Calculated properties

SnSi7 (Amm2) | DFT-PBEsol (remark: without LO-TO splitting) | highest zone-center phonon frequency: 484 cm-1